Calculations on CuAu-I-type GaSb₀.₅As₀.₅ with LDA yield a bulk modulus of 65 GPa.

Calculations on ordered Ta₀.₅Nb₀.₅N in Pmm2, No. 25 with PET-OMat-S (machine-learned potential) yield a bulk modulus of 331 GPa.

Calculations on Al₃Te₄ in Fd-3m, No. 227 with PBEsol yield a bulk modulus of 52 GPa.

With PET-OMAD-S (machine-learned potential), we obtain for Zn₂PbGeO₆ in R3, No. 146 a bulk modulus of 170 GPa.

Calculations on Al₃NSb₂ in I-4m2, No. 119 with SevenNet-l3i5 (machine-learned potential) (remark: doubtful: it relaxed to a cell whose proportions differ from the given one's by over 8%) yield a bulk modulus of 65 GPa.

With PET-OMat-S (machine-learned potential), we obtain for InGaN2 in P3m1 a bulk modulus of 137 GPa.

Calculations on Be₂AsI in P3m1, No. 156 with LDA yield a bulk modulus of 39 GPa.

Calculations on KMgP in P4/nmm with PW91 yield a bulk modulus of 31 GPa.